Calculated properties

* MoNi12Cu3 (space group P4/mmm): r²SCAN mean atoms-in-molecules (AIM) charge on Mo 0.79 e, mean atoms-in-molecules (AIM) charge on Ni -0.08 e, mean atoms-in-molecules (AIM) charge on Cu 0.04 e
* W3O6(P2O7) (space group P21/m): r²SCAN+U mean atoms-in-molecules (AIM) charge on W 3.08 e, mean atoms-in-molecules (AIM) charge on P 3.92 e, mean atoms-in-molecules (AIM) charge on O -1.32 e
* BiSb4S8 (space group F-43m): r²SCAN+rVV10 mean atoms-in-molecules (AIM) charge on Bi 1.32 e, mean atoms-in-molecules (AIM) charge on Sb 1.33 e, mean atoms-in-molecules (AIM) charge on S -0.83 e
* Y3InS (space group Cmcm): r²SCAN+rVV10 mean atoms-in-molecules (AIM) charge on Y 1.36 e, mean atoms-in-molecules (AIM) charge on In -2.22 e, mean atoms-in-molecules (AIM) charge on S -1.86 e
* TiPdPtZn (space group I-4m2): r²SCAN mean atoms-in-molecules (AIM) charge on Ti 1.55 e, mean atoms-in-molecules (AIM) charge on Pd -0.62 e, mean atoms-in-molecules (AIM) charge on Pt -1.23 e, mean atoms-in-molecules (AIM) charge on Zn 0.30 e
* KLiTmF5 (space group P21/c): r²SCAN mean atoms-in-molecules (AIM) charge on K 0.89 e, mean atoms-in-molecules (AIM) charge on Li 0.91 e, mean atoms-in-molecules (AIM) charge on Tm 2.37 e, mean atoms-in-molecules (AIM) charge on F -0.84 e
* La2Pd4InSi3 (space group P-4m2): r²SCAN mean atoms-in-molecules (AIM) charge on La 1.61 e, mean atoms-in-molecules (AIM) charge on Pd -0.93 e, mean atoms-in-molecules (AIM) charge on In 0.34 e, mean atoms-in-molecules (AIM) charge on Si 0.05 e
* ScFe4B4 (space group P42/n): r²SCAN mean atoms-in-molecules (AIM) charge on Sc 1.69 e, mean atoms-in-molecules (AIM) charge on Fe 0.23 e, mean atoms-in-molecules (AIM) charge on B -0.65 e
* Rb2PbIn2O6 (space group C2/m): r²SCAN mean atoms-in-molecules (AIM) charge on Rb 0.86 e, mean atoms-in-molecules (AIM) charge on Pb 2.03 e, mean atoms-in-molecules (AIM) charge on In 1.90 e, mean atoms-in-molecules (AIM) charge on O -1.26 e
* trirutile Ta2VO6: r²SCAN+U mean atoms-in-molecules (AIM) charge on Ta 3.03 e, mean atoms-in-molecules (AIM) charge on V 1.65 e, mean atoms-in-molecules (AIM) charge on O -1.28 e
* Nb6WIr (space group Amm2): r²SCAN mean atoms-in-molecules (AIM) charge on Nb 0.46 e, mean atoms-in-molecules (AIM) charge on W -0.83 e, mean atoms-in-molecules (AIM) charge on Ir -1.93 e
* KAgCeBr6 (space group P-31c): r²SCAN+rVV10 mean atoms-in-molecules (AIM) charge on K 0.85 e, mean atoms-in-molecules (AIM) charge on Ag 0.57 e, mean atoms-in-molecules (AIM) charge on Ce 2.07 e, mean atoms-in-molecules (AIM) charge on Br -0.58 e
* C20H19F (space group P-1): r²SCAN+rVV10 mean atoms-in-molecules (AIM) charge on C 0.01 e, mean atoms-in-molecules (AIM) charge on H 0.03 e, mean atoms-in-molecules (AIM) charge on F -0.70 e
* Sc2CoZn16 (space group R3m): r²SCAN mean atoms-in-molecules (AIM) charge on Sc 1.54 e, mean atoms-in-molecules (AIM) charge on Co -0.18 e, mean atoms-in-molecules (AIM) charge on Zn -0.18 e
* Cu2FeScO4 (space group P-3m1): r²SCAN+U mean atoms-in-molecules (AIM) charge on Cu 0.60 e, mean atoms-in-molecules (AIM) charge on Fe 1.91 e, mean atoms-in-molecules (AIM) charge on Sc 2.08 e, mean atoms-in-molecules (AIM) charge on O -1.30 e
* Ra2MgTeO6 (space group Fm-3m): r²SCAN mean atoms-in-molecules (AIM) charge on Ra 1.62 e, mean atoms-in-molecules (AIM) charge on Mg 1.78 e, mean atoms-in-molecules (AIM) charge on Te 3.35 e, mean atoms-in-molecules (AIM) charge on O -1.40 e
* SnCl4 (space group P21/c): r²SCAN+rVV10 mean atoms-in-molecules (AIM) charge on Sn 2.07 e, mean atoms-in-molecules (AIM) charge on Cl -0.52 e
* Ba4AuSe3 (space group Pmmm): r²SCAN+rVV10 mean atoms-in-molecules (AIM) charge on Ba 1.39 e, mean atoms-in-molecules (AIM) charge on Au -1.21 e, mean atoms-in-molecules (AIM) charge on Se -1.45 e
* PbFe3(PO4)(SO4)(OH)6 (space group R3m): r²SCAN+U mean atoms-in-molecules (AIM) charge on Pb 1.56 e, mean atoms-in-molecules (AIM) charge on Fe 2.01 e, mean atoms-in-molecules (AIM) charge on H 0.63 e, mean atoms-in-molecules (AIM) charge on P 3.87 e, mean atoms-in-molecules (AIM) charge on S 4.09 e, mean atoms-in-molecules (AIM) charge on O -1.38 e
* NaCuScCl6 (space group C2): r²SCAN+U mean atoms-in-molecules (AIM) charge on Na 0.90 e, mean atoms-in-molecules (AIM) charge on Cu 1.05 e, mean atoms-in-molecules (AIM) charge on Sc 2.02 e, mean atoms-in-molecules (AIM) charge on Cl -0.66 e
* Zr6NiZn2 (space group P-62m): r²SCAN mean atoms-in-molecules (AIM) charge on Zr 0.80 e, mean atoms-in-molecules (AIM) charge on Ni -1.96 e, mean atoms-in-molecules (AIM) charge on Zn -1.41 e
* LiNbF6 (space group R-3): r²SCAN mean atoms-in-molecules (AIM) charge on Li 0.93 e, mean atoms-in-molecules (AIM) charge on Nb 3.18 e, mean atoms-in-molecules (AIM) charge on F -0.69 e
* Y4In5S13 (space group Pbam): r²SCAN mean atoms-in-molecules (AIM) charge on Y 2.04 e, mean atoms-in-molecules (AIM) charge on In 1.37 e, mean atoms-in-molecules (AIM) charge on S -1.15 e
* Sc4HfAl3 (space group P4/mmm): r²SCAN mean atoms-in-molecules (AIM) charge on Sc 1.26 e, mean atoms-in-molecules (AIM) charge on Hf -0.99 e, mean atoms-in-molecules (AIM) charge on Al -1.35 e